| Crystal | Space group | Case | Functional | Remark | Result |
|---|---|---|---|---|---|
| Zn0.625Cu0.375WO4 | P2/c | random-alloy phase | r²SCAN | - | average nearest-neighbor distance d(Zn–O) 2.12 Å; average nearest-neighbor distance d(Cu–O) 2.09 Å |
| CaHfIn2O6 | R3 | (10-14) facet, top layer O, then O and O, from the bulk band edges | r²SCAN | - | IP 7.32 eV |
| AuSbO3 | C2/m | Sb on Au's site, in equilibrium with the phases into which the crystal would decompose | r²SCAN with HSE06 band edges | further charges may be stable; The perfect crystal gains by a distortion that a defect or a carrier set off in another calculation, so it is probably unstable at 0 K, and these numbers are for the undistorted form | ΔH_f (E_F = E_VBM + E_g/2) 3.92 eV |
| CCa5O11Si2 | P21/c | interstitial calcium | r²SCAN with HSE06 band edges | further charges may be stable | (1+/2+) level relative to the valence band maximum 3.96 eV; (1+/2+) level's depth below the conduction band minimum 2.43 eV; (0/1+) level relative to the valence band maximum 4.09 eV; (0/1+) level's depth below the conduction band minimum 2.30 eV |
| m-HfO2 | - | defect pair of the hafnium vacancy and substitutional tin on the hafnium site | r²SCAN | the host may rearrange around Sn_Hf–v_Hf(-1); the host may rearrange around Sn_Hf–v_Hf(-2); Sn_Hf–v_Hf can rearrange into a lower defect | (2−/1−) level relative to the valence band maximum 1.22 eV |
| F6TiTl2 | P-3m1 | (0001) facet, top layer Tl, then 3 F, from the bulk band edges | r²SCAN | - | IP 7.59 eV |
| Al3La2RhSi2Y | Amm2 | (010) facet, top layer La, then Si | r²SCAN | - | surface energy 1.03 J m-2 |
| BaSn | Cmcm | (010) surface, ending in Ba over Sn | r²SCAN | - | isotropic surface stress f (tensile positive) 0.5 N/m |